Calculated properties

Compound	System	Method	Remark	Lower limit of log10 of the uptake rate on oxidised Mo over that on SiO2 (250 °C)	Lower limit of log10 of the uptake rate on oxidised Mo over that on SiO2 (350 °C)	Upper limit of log10 of the uptake rate on oxidised Mo over that on SiO2 (250 °C)	Upper limit of log10 of the uptake rate on oxidised Mo over that on SiO2 (350 °C)
amorphous MoO3 with 4.1 OH per nm² (a model of molybdenum's native oxide) versus amorphous SiO2 with 4.1 OH per nm²	initial uptake of tricarbonyl(trimethylenemethane)ruthenium with no inhibitor, precursor at 10 Pa	transition-state theory on rev-vdW-DF2//r2SCAN+rVV10 (no better than guessing on published processes)	this method missed its lab check on sticking probabilities; first steps on ideal surfaces, not a film's selectivity; one patch of a glass that a learned potential made; the limits are for a further step that takes 1 s or no time; the reference surface relaxed to a lower form; the slab has a lower form; this approach missed its lab check on selectivity; uptake on oxidised Mo may be too low	-0.1	-2.0	4.0	5.6